* reaction Ru(EtCp)* → Ru(cyclo[C(CHCH3)CHCHCHCH])* + H* on Ru(0001): r²SCAN+rVV10//rev-vdW-DF2 (remark: this method puts whole depositions too far uphill) energy change of the surface reaction, each species adsorbed on its own -0.23 eV
* amorphous SiO2 surface with an OH density of 4.1 nm⁻², reaction [C2H3O2]* + Ru(dmbd)(CO)3 → [C2H3O2]Ru(dmbd)(CO)2* + CO (Ru(dmbd)(CO)3 = tricarbonyl(2,3-dimethylbutadiene)ruthenium) at a full inhibitor layer of acetic acid (bound by AcOH + OH* → C2H3O2* + H2O; 3.4 per nm²), less one molecule per cell,, cell footprint 1.45 nm²: r²SCAN+rVV10 (remark: not checked against measurements; one patch of a glass that a learned potential made; the slab has a lower form) energy of the adsorbed products relative to the separated reactants 0.61 eV, reaction energy to the fully separated products, referenced to the separated reactants 0.79 eV
* elementary step CH3CHCH2* → CH3CHCH* + H* on the Ru/Si-terminated (110) surface of RuSi in the CsCl structure type: rev-vdW-DF2 (remark: not checked against measurements) energy change of the surface reaction, each species adsorbed on its own 0.22 eV
* clean TiN(100), reaction imidazole → N2C3H3* + H* (by N-H scission, with the H going to the surface's N), cell footprint 1.16 nm²: rev-vdW-DF2//r²SCAN+rVV10 (remark: not checked against measurements) energy of the adsorbed products relative to the separated reactants -0.55 eV